Crystal	Case	Theory	Remark	d_min(Zn–O) [Å]	Longest Zn–O bond length [Å]	Bond length between surface Zn and adsorbate Cl [Å]
am-InGaZnO4 with a surface OH concentration of 6.9 per nm²	surface Zn atom (bonded to 4 O, and to Cl of the adsorbate; 3.4 Å below the adsorbate-free surface's top heavy atom) beside intact adsorbed SiCl4, θ = 0.86 nm⁻²	r2SCAN+rVV10	one small patch, and a learned potential made the glass; the surface is metastable, as it has a lower form; at best metastable, as a reacted form is lower	1.92	2.19	2.50